{"formula": "CHCHCCHO adsorbed on Ir(100)", "xc": "rev-vdW-DF2", "shortest bond from adsorbate C to surface Ir [Å]": 2.03, "shortest bond from adsorbate O to surface Ir [Å]": 2.15, "C-H bond length within the adsorbate [Å]": 1.10, "longest C-C bond length within the adsorbate [Å]": 1.45, "C-O bond length within the adsorbate [Å]": 1.35}